Calculated properties

NbRuAl2 (space group P4/mmm, No. 123) by MS0 => density of states within about 0.2 eV of the Fermi energy 0.574 states/eV per atom, average band velocity magnitude at E_F 4.181 10⁵ m/s
Nb7W (space group I4/mmm, No. 139) by LDA => density of states within about 0.2 eV of the Fermi energy 1.259 states/eV per atom